## amorphous InGaZnO₄ with a low mass density of 5.53 g cm⁻³, Zn atom (neighbours O at 1.90, 1.94 and 2.23 Å; H at 1.60 Å; nearest metal Zn at 2.84 Å; 1.6 Å from the defect) at interstitial H (charge -1; as H on metal; nearest metals Zn at 1.6 Å, Zn at 2.0 Å, Zn at 2.6 Å, Ga at 3.1 Å and Ga at 3.2 Å)
r2SCAN ΔSCF results
remark: not checked against measurements; a learned potential made the glass; usually not the lowest form at this charge; without the cell's charged background, about 0.2 eV higher per unit of positive charge
Zn 2p binding energy relative to the average for zinc in the defect-free film: -0.33 eV